Calculations on NbO4V in #187 with rVV10 (remark: doubtful) yield a density of states within about 0.4 eV of the Fermi energy of 0.436 states/eV per atom and a degree of spin polarisation around E_F of -31.53 %.